Compound & Symmetry & Theory & Result \\
\hline
K₂ZrGe₂O₇ & #15 & r2SCAN & unsigned quadrupole coupling constant (QCC) of Zr 14.4 MHz; highest Zr NQR frequency 3.82 MHz; electric field gradient Vzz at Ge 6.85 ×10²¹ V/m²; quadrupole asymmetry parameter for germanium 0.31; unsigned quadrupole coupling constant (QCC) of Ge 32.5 MHz; highest Ge NQR frequency 5.37 MHz \\
Sc4CoIr2Zn & R-3m & r2SCAN & unsigned quadrupole coupling constant (QCC) of Zn 1.62 MHz; highest Zn NQR frequency 0.487 MHz \\
CaIn₄Ga₂ & #125 & r2SCAN & unsigned quadrupole coupling constant (QCC) of In 226 MHz; highest In NQR frequency 35.5 MHz; electric field gradient Vzz at Ga -1.91 ×10²¹ V/m²; quadrupole asymmetry parameter for gallium 0.00; unsigned quadrupole coupling constant (QCC) of Ga 7.90 MHz; highest Ga NQR frequency 3.95 MHz \\
CaNi₂Ga₂B & #123 & r2SCAN & unsigned quadrupole coupling constant (QCC) of Ni 3.76 MHz; highest Ni NQR frequency 2.00 MHz; electric field gradient Vzz at Ga -1.11 ×10²¹ V/m²; quadrupole asymmetry parameter for gallium 0.00; unsigned quadrupole coupling constant (QCC) of Ga 4.59 MHz; highest Ga NQR frequency 2.30 MHz \\